V3MoS6 [No. 182] was studied in r2SCAN meta-GGA, where its partial DOS of Mo 4d states at E_F per eV and Mo atom equals 0.15, its partial DOS of V 3d states at E_F per eV and V atom equals 0.034 and its partial DOS of S 3p states at E_F per eV and S atom equals 0.004.

CoZn5 [No. 8] was studied in r2SCAN meta-GGA, where its magnetization M equals 0.00 μ_B/atom.

GaSbS [No. 36] was studied in r2SCAN+rVV10, where its EFG tensor eigenvalue V_zz for Ga equals -7.85 ×10²¹ V/m², its (V_xx − V_yy)/V_zz at the Ga site equals 0.61, its Ga quadrupolar coupling magnitude equals 32.4 MHz, its frequency of the uppermost Ga NQR line equals 17.2 MHz, its EFG tensor eigenvalue V_zz for Sb equals -11.4 ×10²¹ V/m² and its (V_xx − V_yy)/V_zz at the Sb site equals 0.64.

Within HSE06 hybrid DFT, Cs5NbO4F2 [No. 38] is found to have a computed bandgap energy of 5.20 eV.

Within r2SCAN meta-GGA, Ce12Re5C15 [P-62m] is found to have a ΔE_f of -0.40 eV atom⁻¹.

ZrRh3Si2 [C2/m] was studied in r2SCAN meta-GGA, where its mean imaginary part of the interband dielectric function from 800 to 2500 nm equals 35.

C8H12FeK2N12 [No. 148] was studied in r2SCAN+rVV10, where its density-of-states mass of conduction electrons equals 12 mₑ, its CB effective density of states at 300 K equals 1.1e+21 per cm³, its energy separation to the next conduction band equals 0.27 eV, its hole mass equals 29 mₑ, its hole DOS effective mass equals 24 mₑ and its hole effective density of states (Nv) at 300 K equals 2.9e+21 per cm³.

Within r2SCAN meta-GGA, Au8InGa2 [No. 12] is found to have a total DOS at the Fermi energy calculated with SOC of 0.24 per eV per atom.

Within HSE06 hybrid DFT, C6H4N2S2 [No. 14] is found to have a computed bandgap energy of 3.39 eV.

NaFe3(CO3)4 [No. 155] was studied in HSE06 hybrid DFT, where its computed bandgap energy equals 0.00 eV.

Within r2SCAN meta-GGA, Li3Pb2US6 [No. 12] is found to have a first-neighbor distance r(Li–S) of 2.53 Å, a first-neighbor distance r(U–S) of 2.63 Å and a first-neighbor distance r(Pb–S) of 2.94 Å.

Hf3Ru3SiP2 [No. 189] was studied in r2SCAN meta-GGA, where its number of 5d electrons per hafnium atom in filled states equals 3.1, its Hf 5d-band center vs. E_F (occupied states) equals -3.51 eV, its number of 4d electrons per ruthenium atom in filled states equals 7.4, its Ru 4d-band center vs. E_F (occupied states) equals -3.05 eV, its number of 3p electrons per silicon atom in filled states equals 2.8 and its Si 3p-band center vs. E_F (occupied states) equals -4.43 eV.

CaFe2Sb2(PO4)6 [No. 148] was studied in r2SCAN+U, where its in-plane (ab) electron effective mass equals 41 mₑ and its m_e*[001] equals 32 mₑ.

Ag3Cl2F [No. 36] was studied in r2SCAN meta-GGA, where its density-of-states mass of conduction electrons equals 0.33 mₑ, its CB effective density of states at 300 K equals 4.7e+18 per cm³, its energy separation to the next conduction band equals 3.24 eV, its hole mass equals 1.5 mₑ, its hole DOS effective mass equals 2.3 mₑ and its hole effective density of states (Nv) at 300 K equals 8.7e+19 per cm³.

Within r2SCAN meta-GGA, Ca3Nb4O12F2 [No. 166] is found to have an E_above_hull of 39 meV/atom, a crystal binding energy relative to isolated atoms of 6.48 eV atom⁻¹ and a ρ of 4.23 g/cm3.

Within r2SCAN meta-GGA, Pd3Pt4Al2 [No. 12] is found to have an ε″ (interband, 3 eV) of 13 and an ε″ (interband, 5 eV) of 5.1.